Relaxed structures from a DFT study of interstitial H near the interface of pseudomorphic Al0.25Ga0.75As on GaAs(001)

They can include metastable forms and reference structures, such as a clean host or a free molecule. Learned potentials proposed many of the starting structures, and made any amorphous part.

A periodic cell (Al12As96Ga84H, net moment 1 μB), relaxed in r2SCAN:
193
Lattice="11.3359 0 0 0 11.3359 0 0 0 34.0223" pbc="T T T"
As 1.411 1.413 0.702
As 7.079 1.413 0.702
As 4.25 4.252 0.702
As 9.918 4.252 0.702
As 1.411 7.081 0.702
As 7.079 7.081 0.702
As 4.25 9.92 0.702
As 9.918 9.92 0.702
Ga 2.831 -0.001 2.12
Ga 8.499 -0.001 2.12
Ga 5.665 2.833 2.12
Ga 11.333 2.833 2.12
Ga 2.831 5.667 2.12
Ga 8.499 5.667 2.12
Ga 5.665 8.501 2.12
Ga 11.333 8.501 2.12
As 4.249 1.416 3.536
As 9.917 1.416 3.536
As 1.414 4.25 3.536
As 7.082 4.251 3.536
As 4.249 7.083 3.535
As 9.916 7.084 3.536
As 1.414 9.919 3.535
As 7.082 9.919 3.536
Ga 2.832 8.502 4.949
Ga 5.666 0 4.951
Ga 11.334 0 4.952
Ga 2.832 2.834 4.951
Ga 8.5 2.834 4.95
Ga 5.666 5.668 4.952
Ga 11.334 5.668 4.95
Ga 8.5 8.502 4.951
As 1.415 1.417 6.367
As 7.083 1.417 6.366
As 4.25 4.251 6.367
As 9.917 4.251 6.366
As 1.415 7.085 6.364
As 7.083 7.085 6.367
As 4.249 9.919 6.365
As 9.917 9.919 6.367
Ga 2.833 0 7.782
Ga 8.501 0.002 7.782
Ga 5.668 2.835 7.782
Ga 11.334 2.835 7.782
Ga 2.832 5.669 7.781
Ga 8.501 5.668 7.782
Ga -0.001 8.502 7.781
Ga 5.666 8.503 7.782
As 4.251 1.417 9.196
As 9.917 1.419 9.199
As 1.416 4.253 9.197
As 7.085 4.251 9.199
As 4.249 7.085 9.197
As 9.919 7.085 9.197
As 1.416 9.918 9.197
As 7.083 9.921 9.196
Ga 0.001 0.002 10.612
Ga 5.668 0.002 10.614
Ga 2.835 2.836 10.609
Ga 8.503 2.837 10.618
Ga 5.668 5.67 10.612
Ga 11.334 5.668 10.614
Ga 2.832 8.502 10.613
Ga 8.502 8.505 10.609
As 1.416 1.423 12.024
As 7.085 1.419 12.033
As 4.253 4.25 12.026
As 9.92 4.254 12.036
As 1.415 7.085 12.03
As 7.089 7.086 12.024
As 4.25 9.92 12.026
As 9.916 9.923 12.026
Ga 2.835 0.01 13.435
Ga 8.504 0.004 13.449
Ga 5.67 2.838 13.449
Ga 2.832 5.66 13.439
Ga 5.676 8.505 13.435
Ga 11.326 8.502 13.439
Ga 0.003 2.837 13.452
Ga 8.503 5.673 13.451
As 4.263 7.075 14.84
As 1.405 9.933 14.84
As 4.254 1.417 14.861
As 9.92 1.422 14.869
As 1.424 4.253 14.871
As 7.088 4.254 14.869
As 9.919 7.094 14.871
As 7.083 9.924 14.861
Ga 2.878 8.547 16.209
Ga 5.683 0.017 16.284
Ga 11.332 -0.001 16.285
Ga 2.83 2.82 16.279
Ga 8.511 2.845 16.292
Ga 0.018 5.688 16.295
Ga 5.666 5.666 16.285
Ga 8.486 8.5 16.279
As 1.41 1.411 17.703
As 7.092 1.426 17.707
As 4.261 4.223 17.694
As 9.929 4.263 17.712
As 7.077 7.08 17.704
As 4.269 9.939 17.685
As 9.889 9.931 17.693
As 1.577 7.247 17.864
H 2.498 8.168 18.819
Ga 8.486 0.002 19.127
Ga 5.668 2.819 19.127
Ga 11.324 2.821 19.123
Ga 8.487 5.658 19.124
Ga 5.655 8.494 19.119
Ga 2.824 11.324 19.119
Ga 2.874 5.588 19.168
Ga 11.254 8.544 19.168
As 4.24 1.409 20.544
As 9.908 1.413 20.549
As 7.079 4.241 20.549
As 7.075 9.91 20.544
As 1.404 4.221 20.561
As 4.265 7.066 20.564
As 9.887 7.074 20.561
As 1.396 9.934 20.564
Al 11.329 0.014 21.978
Ga 2.832 2.818 21.982
Ga 8.496 2.83 21.971
Al 5.68 5.662 21.978
Al 11.33 5.664 21.961
Ga 2.824 8.494 21.96
Ga 8.484 8.501 21.982
Al 5.66 11.33 21.958
As 1.408 1.414 23.402
As 7.074 1.407 23.381
As 4.252 4.248 23.386
As 9.917 4.251 23.384
As 1.407 7.077 23.381
As 7.08 7.078 23.402
As 4.246 9.915 23.379
As 9.915 9.922 23.386
Ga 5.663 2.827 24.805
Ga 11.33 2.837 24.811
Ga 2.829 5.663 24.801
Ga 8.503 5.664 24.811
Ga 5.657 8.5 24.807
Ga 11.329 8.498 24.801
Ga 2.83 11.327 24.806
Ga 8.493 11.333 24.805
As 4.245 1.412 26.224
As 9.91 1.416 26.223
As 7.082 4.244 26.223
As 1.414 4.25 26.226
As 4.241 7.082 26.224
As 9.917 7.084 26.226
As 1.412 9.911 26.224
As 7.078 9.915 26.224
Ga 2.83 2.83 27.644
Ga 8.496 2.83 27.646
Al 5.663 5.664 27.632
Al 11.333 5.667 27.638
Ga 2.827 8.497 27.646
Ga 8.496 8.499 27.644
Al 5.663 11.333 27.636
Al 11.33 11.333 27.632
As 1.408 1.41 29.054
As 7.076 1.41 29.057
As 4.251 4.252 29.055
As 9.918 4.252 29.055
As 1.409 7.079 29.06
As 7.076 7.078 29.054
As 4.249 9.919 29.056
As 9.918 9.921 29.055
Ga 5.664 2.832 30.474
Ga 11.332 2.831 30.474
Ga 2.831 5.665 30.475
Ga 8.497 5.666 30.474
Ga 5.664 8.499 30.474
Ga 11.331 8.501 30.475
Ga 2.829 11.333 30.474
Ga 8.498 11.333 30.474
As 4.246 1.415 31.892
As 9.914 1.416 31.892
As 1.414 4.247 31.892
As 7.082 4.248 31.892
As 4.247 7.083 31.893
As 9.913 7.084 31.892
As 1.413 9.916 31.893
As 7.082 9.915 31.892
Ga 2.83 2.832 33.312
Ga 8.498 2.832 33.312
Al 5.665 5.666 33.305
Al 11.332 5.666 33.304
Ga 2.83 8.5 33.312
Ga 8.498 8.5 33.312
Al 5.664 11.334 33.304
Al 11.332 11.335 33.305

A periodic cell (Al12As96Ga84H, net moment 1 μB), relaxed in r2SCAN:
193
Lattice="11.3359 0 0 0 11.3359 0 0 0 34.0223" pbc="T T T"
As 1.412 1.416 0.702
As 7.08 1.416 0.702
As 4.251 4.255 0.702
As 9.919 4.255 0.702
As 1.412 7.084 0.703
As 7.08 7.084 0.702
As 4.251 9.923 0.702
As 9.919 9.923 0.703
Ga 2.832 0.001 2.12
Ga 8.5 0.001 2.12
Ga 5.666 2.835 2.12
Ga 11.334 2.834 2.119
Ga 2.833 5.669 2.119
Ga 8.5 5.669 2.12
Ga 5.667 8.503 2.119
Ga 11.334 8.503 2.12
As 4.252 1.415 3.534
As 9.921 1.415 3.533
As 1.418 4.248 3.532
As 7.086 4.25 3.534
As 4.254 7.082 3.532
As 9.92 7.082 3.535
As 1.418 9.918 3.535
As 7.085 9.917 3.533
Ga 2.835 2.831 4.948
Ga 8.505 2.832 4.947
Ga 0.003 5.663 4.946
Ga 5.67 5.666 4.949
Ga 2.839 8.499 4.946
Ga 8.504 8.5 4.948
Ga 0.002 11.334 4.949
Ga 5.67 11.332 4.948
As 1.421 1.412 6.364
As 7.09 1.411 6.36
As 4.255 4.246 6.362
As 9.924 4.245 6.363
As 1.427 7.075 6.356
As 7.09 7.081 6.364
As 4.257 9.913 6.363
As 9.923 9.914 6.362
Ga 0.005 2.828 7.781
Ga 5.674 2.828 7.773
Ga 2.841 5.661 7.78
Ga 8.509 5.662 7.777
Ga 0.011 8.491 7.765
Ga 5.674 8.497 7.781
Ga 2.84 11.329 7.777
Ga 8.506 11.331 7.777
As 4.261 1.409 9.188
As 9.924 1.409 9.195
As 1.425 4.243 9.195
As 7.093 4.241 9.188
As 4.259 7.076 9.195
As 9.937 7.076 9.184
As 1.426 9.901 9.184
As 7.093 9.914 9.195
Ga 2.845 2.821 10.605
Ga 8.506 2.827 10.61
Ga 0.008 5.659 10.61
Ga 5.681 5.657 10.605
Ga 2.843 8.493 10.61
Ga 8.527 8.496 10.595
Ga 0.006 11.311 10.594
Ga 5.675 11.332 10.61
As 1.431 1.379 12
As 7.093 1.409 12.03
As 4.264 4.239 12.02
As 9.928 4.239 12.024
As 1.424 7.077 12.028
As 7.122 7.07 12
As 4.263 9.91 12.024
As 9.927 9.911 12.03
Ga 0.008 2.785 13.4
Ga 5.677 2.826 13.446
Ga 2.847 5.655 13.434
Ga 8.517 5.662 13.445
Ga 0.009 8.494 13.446
Ga 5.718 8.494 13.4
Ga 2.84 11.321 13.444
Ga 8.51 11.329 13.451
As 1.427 4.186 14.801
As 4.315 7.076 14.801
As 4.257 1.404 14.86
As 9.928 1.411 14.863
As 7.099 4.245 14.86
As 9.926 7.086 14.873
As 1.417 9.912 14.873
As 7.093 9.909 14.862
Ga 11.329 5.574 16.194
Ga 2.928 8.509 16.197
Ga 0.001 0.003 16.297
Ga 2.84 2.822 16.276
Ga 8.51 2.833 16.286
Ga 5.68 5.662 16.273
Ga 8.499 8.501 16.301
Ga 5.671 11.328 16.281
As 1.728 6.772 17.392
As 1.411 1.426 17.706
As 7.073 1.425 17.696
As 4.294 4.212 17.689
As 9.919 4.262 17.708
As 7.073 7.088 17.707
As 4.245 9.923 17.706
As 9.855 9.987 17.715
H 0.728 7.765 18.339
Ga 2.82 0.012 19.127
Ga 8.459 0.042 19.133
Ga 5.682 2.821 19.121
Ga 11.327 2.841 19.128
Ga 2.91 5.591 19.135
Ga 8.492 5.686 19.129
Ga 5.66 8.511 19.128
Ga 11.124 8.719 19.336
As 4.236 1.433 20.548
As 1.402 4.267 20.546
As 7.074 4.263 20.548
As 4.23 7.103 20.546
As 9.899 1.44 20.554
As 9.841 7.105 20.618
As 7.065 9.934 20.555
As 1.411 9.996 20.618
Al 5.645 0.015 21.965
Al 11.314 0.055 22.004
Ga 2.815 2.848 21.976
Ga 8.487 2.856 21.978
Al 5.651 5.684 21.961
Al 11.321 5.693 21.968
Ga 2.81 8.514 21.985
Ga 8.439 8.521 22.023
As 7.066 1.427 23.385
As 1.397 1.453 23.415
As 4.24 4.269 23.384
As 9.91 4.275 23.389
As 1.396 7.095 23.395
As 7.034 7.091 23.418
As 4.236 9.936 23.391
As 9.9 9.943 23.395
Ga 2.817 0.016 24.81
Ga 8.483 0.018 24.814
Ga 5.654 2.847 24.805
Ga 11.319 2.867 24.826
Ga 2.821 5.68 24.81
Ga 8.484 5.683 24.811
Ga 5.633 8.519 24.828
Ga 11.316 8.521 24.811
As 4.237 1.431 26.227
As 9.902 1.435 26.231
As 1.407 4.272 26.239
As 7.072 4.26 26.227
As 4.225 7.097 26.24
As 9.902 7.1 26.228
As 1.403 9.931 26.229
As 7.069 9.932 26.231
Al 5.654 0.014 27.64
Al 11.321 0.014 27.638
Al 5.655 5.678 27.639
Al 11.321 5.687 27.644
Ga 8.487 8.515 27.65
Ga 2.823 2.846 27.65
Ga 8.486 2.846 27.652
Ga 2.813 8.514 27.656
As 1.403 1.422 29.058
As 7.069 1.423 29.062
As 4.246 4.263 29.061
As 9.912 4.265 29.06
As 1.398 7.093 29.067
As 7.071 7.09 29.059
As 4.243 9.933 29.06
As 9.912 9.933 29.059
Ga 2.824 0.009 30.478
Ga 8.492 0.008 30.477
Ga 5.658 2.842 30.479
Ga 11.327 2.843 30.476
Ga 2.824 5.676 30.478
Ga 8.492 5.677 30.478
Ga 5.658 8.51 30.476
Ga 11.323 8.513 30.482
As 4.243 1.423 31.895
As 9.912 1.423 31.894
As 1.411 4.255 31.895
As 7.079 4.256 31.895
As 4.244 7.091 31.895
As 9.91 7.092 31.896
As 1.411 9.925 31.896
As 7.079 9.923 31.895
Al 5.662 0.005 33.306
Al 11.33 0.005 33.306
Ga 2.828 2.838 33.314
Ga 8.496 2.839 33.313
Al 5.662 5.673 33.306
Al 11.33 5.673 33.306
Ga 2.828 8.507 33.314
Ga 8.495 8.507 33.314

A periodic cell (Al12As96Ga84H, charge +1), relaxed in r2SCAN:
193
Lattice="11.3359 0 0 0 11.3359 0 0 0 34.0223" pbc="T T T"
As 1.417 1.418 0.703
As 7.085 1.418 0.702
As 4.256 4.257 0.702
As 9.924 4.257 0.702
As 1.417 7.086 0.702
As 7.085 7.086 0.702
As 4.257 9.925 0.703
As 9.924 9.925 0.702
Ga 2.835 0.002 2.12
Ga 8.503 0.002 2.119
Ga 0.001 2.836 2.12
Ga 5.669 2.836 2.119
Ga 2.835 5.67 2.119
Ga 8.503 5.67 2.119
Ga 0.001 8.504 2.119
Ga 5.669 8.504 2.12
As 4.252 1.418 3.533
As 9.92 1.418 3.533
As 1.417 4.253 3.533
As 7.085 4.253 3.533
As 4.252 7.086 3.533
As 9.92 7.086 3.533
As 1.417 9.921 3.533
As 7.085 9.921 3.533
Ga 5.667 0 4.946
Ga 11.335 -0.001 4.946
Ga 2.833 2.834 4.945
Ga 8.501 2.833 4.945
Ga 5.666 5.668 4.946
Ga 11.334 5.667 4.945
Ga 2.832 8.502 4.945
Ga 8.5 8.501 4.945
As 1.415 1.416 6.361
As 7.083 1.416 6.361
As 9.917 4.25 6.361
As 4.249 4.25 6.361
As 1.414 7.084 6.36
As 7.083 7.084 6.361
As 4.249 9.918 6.361
As 9.916 9.918 6.36
Ga 5.664 2.831 7.771
Ga 11.332 2.831 7.772
Ga 2.83 5.666 7.771
Ga 8.498 5.665 7.771
Ga 5.664 8.499 7.772
Ga 11.33 8.498 7.77
Ga 2.831 11.334 7.772
Ga 8.498 11.333 7.771
As 4.248 1.415 9.19
As 9.914 1.413 9.189
As 1.413 4.248 9.189
As 7.08 4.248 9.189
As 4.246 7.082 9.189
As 9.914 7.081 9.191
As 1.411 9.915 9.185
As 7.081 9.916 9.189
Ga 2.829 2.832 10.599
Ga 8.495 2.829 10.598
Ga 5.661 5.662 10.597
Ga 11.329 5.661 10.599
Ga 2.825 8.498 10.595
Ga 8.494 8.496 10.599
Ga 5.664 11.333 10.599
Ga 11.33 11.328 10.595
As 1.411 1.409 12.013
As 7.079 1.414 12.021
As 4.246 4.247 12.021
As 9.911 4.244 12.018
As 1.41 7.079 12.017
As 7.075 7.078 12.018
As 4.241 9.916 12.013
As 9.912 9.914 12.017
Ga 2.834 0.002 13.424
Ga 5.662 2.83 13.432
Ga 11.325 2.817 13.418
Ga 2.827 5.665 13.426
Ga 8.487 5.656 13.425
Ga 5.649 8.493 13.418
Ga 11.324 8.492 13.421
Ga 8.498 11.331 13.426
As 1.415 4.227 14.833
As 9.905 7.075 14.844
As 1.411 9.914 14.835
As 7.06 9.918 14.832
As 4.245 1.415 14.856
As 9.912 1.409 14.855
As 7.077 4.244 14.857
As 4.24 7.08 14.855
Ga 11.315 5.62 16.223
Ga 2.828 8.519 16.248
Ga 8.452 8.483 16.227
Ga 0.016 11.333 16.245
Ga 5.664 -0.001 16.262
Ga 2.831 2.833 16.267
Ga 8.493 2.823 16.268
Ga 5.655 5.661 16.264
As 1.431 7.028 17.637
As 9.861 9.944 17.637
As 1.407 1.417 17.689
As 7.078 1.411 17.694
As 9.912 4.238 17.689
As 4.244 4.253 17.695
As 7.068 7.075 17.689
As 4.254 9.912 17.687
Ga 11.02 8.197 18.807
Ga 8.477 0.001 19.133
Ga 2.911 0.075 19.067
Ga 5.676 2.845 19.108
Ga 11.33 2.831 19.113
Ga 2.829 5.649 19.134
Ga 8.462 5.628 19.098
Ga 5.664 8.497 19.113
H 0.778 9.198 19.911
As 9.912 1.419 20.535
As 1.416 4.236 20.54
As 4.248 7.086 20.536
As 7.071 9.915 20.54
As 4.277 1.449 20.555
As 7.077 4.24 20.55
As 9.862 7.038 20.566
As 1.651 10.139 20.761
Al 5.683 0.012 21.968
Al 11.302 0.08 22.038
Ga 8.507 2.84 21.976
Ga 2.844 2.85 21.982
Al 0.021 5.658 21.959
Al 5.671 5.674 21.96
Ga 8.481 8.525 21.977
Ga 2.927 8.473 22.064
As 7.091 1.422 23.388
As 1.432 1.45 23.42
As 4.263 4.267 23.387
As 9.931 4.265 23.382
As 1.413 7.086 23.388
As 7.085 7.085 23.385
As 4.304 9.945 23.43
As 9.924 9.921 23.388
Ga 2.845 0.011 24.834
Ga 8.507 0.009 24.817
Ga 5.676 2.843 24.813
Ga 0.005 2.864 24.833
Ga 2.842 5.673 24.817
Ga 8.51 5.675 24.81
Ga 0.007 8.509 24.82
Ga 5.702 8.506 24.841
As 4.262 1.432 26.233
As 9.925 1.428 26.226
As 1.429 4.268 26.24
As 7.095 4.258 26.224
As 4.257 7.094 26.228
As 9.923 7.093 26.226
As 1.425 9.923 26.23
As 7.109 9.928 26.244
Al 0.006 0.009 27.643
Al 5.677 0.009 27.647
Al 0.006 5.681 27.648
Al 5.676 5.674 27.641
Ga 2.843 2.844 27.662
Ga 8.508 2.841 27.655
Ga 2.842 8.508 27.658
Ga 8.518 8.508 27.666
As 1.419 1.42 29.059
As 7.088 1.421 29.062
As 4.264 4.264 29.062
As 9.929 4.262 29.058
As 1.42 7.091 29.063
As 7.088 7.087 29.059
As 4.262 9.931 29.059
As 9.935 9.932 29.064
Ga 2.839 0.006 30.482
Ga 8.508 0.006 30.483
Ga 0.005 2.84 30.481
Ga 5.674 2.84 30.483
Ga 2.84 5.674 30.483
Ga 8.507 5.673 30.482
Ga 0.008 8.51 30.487
Ga 5.674 8.507 30.481
As 4.255 1.423 31.895
As 9.923 1.424 31.895
As 1.423 4.255 31.894
As 7.091 4.255 31.896
As 4.255 7.092 31.895
As 9.923 7.091 31.894
As 1.425 9.925 31.898
As 7.091 9.923 31.894
Al 0.003 0.005 33.308
Al 5.671 0.004 33.307
Ga 2.837 2.838 33.316
Ga 8.506 2.838 33.317
Al 0.003 5.672 33.307
Al 5.671 5.672 33.308
Ga 2.839 8.506 33.317
Ga 8.505 8.506 33.316

A periodic cell (Al12As96Ga84H, charge +1), relaxed in r2SCAN:
193
Lattice="11.3359 0 0 0 11.3359 0 0 0 34.0223" pbc="T T T"
As 1.411 1.412 0.702
As 7.079 1.412 0.702
As 4.25 4.251 0.702
As 9.918 4.251 0.702
As 1.411 7.079 0.703
As 7.079 7.08 0.702
As 4.25 9.919 0.702
As 9.918 9.919 0.703
Ga 2.833 -0.001 2.119
Ga 8.5 -0.001 2.12
Ga 5.666 2.833 2.119
Ga 11.334 2.833 2.119
Ga 2.833 5.667 2.12
Ga 8.5 5.667 2.119
Ga 5.666 8.501 2.119
Ga 11.334 8.501 2.119
As 4.25 1.417 3.533
As 9.918 1.416 3.533
As 1.415 4.251 3.533
As 7.083 4.251 3.533
As 4.25 7.084 3.533
As 9.918 7.084 3.533
As 1.415 9.919 3.533
As 7.083 9.919 3.533
Ga 0.001 0.001 4.946
Ga 5.669 0.002 4.945
Ga 2.835 2.836 4.944
Ga 8.503 2.836 4.945
Ga 0.001 5.669 4.946
Ga 5.669 5.67 4.946
Ga 2.834 8.504 4.945
Ga 8.502 8.504 4.945
As 1.419 1.42 6.36
As 7.086 1.419 6.361
As 4.252 4.253 6.361
As 9.92 4.253 6.361
As 1.418 7.087 6.361
As 7.086 7.088 6.361
As 4.252 9.922 6.36
As 9.92 9.921 6.361
Ga 2.838 0.006 7.77
Ga 8.505 0.004 7.772
Ga 0.003 2.838 7.771
Ga 5.671 2.838 7.772
Ga 2.837 5.672 7.772
Ga 8.505 5.672 7.771
Ga 0.002 8.505 7.772
Ga 5.67 8.506 7.771
As 4.255 1.422 9.191
As 9.923 1.422 9.189
As 1.42 4.255 9.19
As 7.088 4.256 9.189
As 4.254 7.09 9.189
As 9.921 7.088 9.191
As 1.421 9.925 9.185
As 7.088 9.923 9.19
Ga 0.008 0.006 10.595
Ga 5.675 0.007 10.599
Ga 2.84 2.842 10.599
Ga 8.507 2.841 10.598
Ga 0.003 5.672 10.599
Ga 5.674 5.675 10.597
Ga 2.838 8.511 10.595
Ga 8.504 8.507 10.599
As 1.422 1.424 12.017
As 7.092 1.425 12.019
As 4.258 4.261 12.018
As 9.922 4.257 12.021
As 1.42 7.095 12.013
As 7.089 7.09 12.021
As 4.257 9.926 12.017
As 9.927 9.925 12.013
Ga 2.844 0.012 13.422
Ga 8.519 0.011 13.419
Ga 0.005 2.838 13.426
Ga 5.68 2.848 13.426
Ga 2.843 5.687 13.419
Ga 8.506 5.674 13.432
Ga 5.671 8.509 13.426
Ga 11.334 8.502 13.424
As 4.261 1.43 14.844
As 1.418 4.276 14.832
As 1.422 9.925 14.835
As 7.109 9.921 14.833
As 9.927 1.424 14.855
As 7.092 4.259 14.857
As 4.256 7.096 14.855
As 9.921 7.091 14.856
Ga 5.715 0.021 16.224
Ga 2.852 2.883 16.227
Ga 2.817 8.507 16.249
Ga 0.003 11.32 16.246
Ga 8.512 2.843 16.268
Ga 0.001 5.671 16.262
Ga 5.675 5.68 16.264
Ga 8.503 8.505 16.267
As 1.393 1.475 17.638
As 4.307 9.904 17.638
As 7.097 1.424 17.689
As 4.26 4.267 17.689
As 9.925 4.258 17.694
As 1.423 7.082 17.687
As 7.083 7.091 17.695
As 9.919 9.929 17.689
Ga 3.137 0.313 18.81
Ga 8.504 0.005 19.113
Ga 5.707 2.873 19.098
Ga 11.334 2.859 19.133
Ga 2.838 5.671 19.112
Ga 8.49 5.659 19.107
Ga 11.259 8.424 19.068
Ga 5.687 8.506 19.133
H 2.128 10.559 19.902
As 9.916 1.424 20.535
As 1.42 4.264 20.539
As 7.095 4.258 20.55
As 4.25 7.087 20.536
As 7.099 9.92 20.54
As 4.297 1.473 20.566
As 9.886 7.058 20.555
As 1.196 9.684 20.761
Al 11.256 0.035 22.037
Ga 8.496 2.828 21.976
Ga 2.811 2.855 21.977
Al 5.662 5.665 21.96
Al 11.323 5.653 21.967
Ga 8.485 8.492 21.981
Al 5.678 11.315 21.959
Ga 2.865 8.409 22.063
As 1.415 1.412 23.388
As 7.071 1.405 23.382
As 9.913 4.245 23.388
As 4.251 4.25 23.385
As 1.391 7.033 23.429
As 7.069 7.072 23.387
As 4.25 9.923 23.387
As 9.886 9.904 23.419
Ga 5.661 2.826 24.81
Ga 11.326 2.829 24.817
Ga 2.83 5.635 24.84
Ga 8.492 5.66 24.813
Ga 5.662 8.493 24.817
Ga 11.325 8.491 24.833
Ga 2.827 11.329 24.82
Ga 8.473 11.33 24.832
As 4.243 1.413 26.226
As 9.908 1.411 26.226
As 1.408 4.228 26.243
As 7.078 4.241 26.224
As 4.242 7.079 26.228
As 9.904 7.074 26.233
As 1.412 9.911 26.229
As 7.068 9.906 26.239
Al 5.662 5.66 27.641
Al 11.327 5.659 27.647
Al 5.655 11.33 27.648
Al 11.327 11.33 27.643
Ga 2.828 2.818 27.665
Ga 8.495 2.828 27.655
Ga 2.828 8.494 27.658
Ga 8.493 8.493 27.661
As 1.404 1.401 29.064
As 7.074 1.407 29.058
As 4.249 4.248 29.058
As 9.915 4.248 29.061
As 1.405 7.074 29.059
As 7.072 7.072 29.062
As 4.246 9.916 29.063
As 9.916 9.916 29.059
Ga 5.663 2.829 30.481
Ga 11.33 2.828 30.482
Ga 2.829 5.662 30.48
Ga 8.496 5.662 30.483
Ga 5.662 8.496 30.482
Ga 11.33 8.497 30.481
Ga 2.826 11.328 30.486
Ga 8.496 11.331 30.48
As 4.245 1.413 31.894
As 9.912 1.413 31.895
As 1.413 4.245 31.894
As 7.08 4.245 31.896
As 4.244 7.081 31.895
As 9.913 7.081 31.894
As 1.411 9.911 31.897
As 7.081 9.913 31.894
Ga 2.831 2.831 33.316
Ga 8.498 2.83 33.316
Al 5.664 5.665 33.307
Al 11.333 5.665 33.307
Ga 2.83 8.498 33.317
Ga 8.498 8.499 33.316
Al 5.665 11.333 33.307
Al 11.331 11.333 33.308
